## diamond cubic Si (Fd-3m), Sn on Si's site next to interstitial H, charge +1, Cs symmetry, local vibrational mode: the highest of 2, mainly a stretch of Si-H
HSE06 at r2SCAN's lattice results
remark: rough, as the stretch pulls hard on its neighbours
harmonic wavenumber for a supercell of 64 lattice sites with single-k-point sampling: 2101 1/cm

## (101)-oriented alpha-cristobalite SiO2 with 4.9 surface NH2 sites per nm², band of the symmetric N-H stretch of weakly hydrogen-bonded NH2 bonded to Si (the lower in wavenumber of 2 such; 4 modes per cell) at the reacting site before the step N-H* + HfCl4 → N-HfCl3* + HCl, A_cell = 1.6 nm²
HSE06-D3(BJ) results
remark: such values missed their lab check in r2SCAN+rVV10; one of several forms of this termination
intensity-weighted band center in the harmonic approximation: 3477 1/cm

## β-Si3N4(0001) with 6.0 NH2/nm² and 6.0 NH/nm², band of the N-H stretch of hydrogen-bonded NH2 bonded to Si (one mode per cell) at the reacting site after the step N-H* + Hf(NMe2)4 → N-Hf(NMe2)3* + HNMe2, A_cell = 1.5 nm²
DFT-PBEsol results
remark: such values missed their lab check in r2SCAN+rVV10; the product may have lower forms
harmonic wavenumber: 3230 1/cm

## hydroxylated m-HfO2(-111) (2.3 terminal OH and 2.3 μ-OH per nm²), band of the torsion of OH bonded to Hf (mixed with the motion of the slab's own bonds; one mode per cell) at the reacting site before the step O-H* + Hf(OMe)4 → O-Hf(OMe)3* + MeOH, A_cell = 1.3 nm²
r2SCAN+rVV10 results
remark: such values missed their lab check in r2SCAN+rVV10; less sure, as it couples to atoms that were held
harmonic wavenumber: 552 1/cm